Computed values

compound; symmetry; system; method; result
Mo2SSe2Te; P3m1, #156; +1.5% equibiaxial strain in (0001), other strain components zero; WC; electron effective mass m* 0.65 m0
MgZn4O5; R3m, #160; -; DFT-PBEsol; "cell parameter a 3.228 angstrom; cell parameter along the c axis 39.39 angstrom; volumetric mass density 5.127 g/cm3; mean NN distance 1.972 angstrom; shortest Zn–neighbor distance in the first coordination shell 1.972 angstrom; longest center-to-vertex distance in the Zn coordination polyhedron 1.981 angstrom"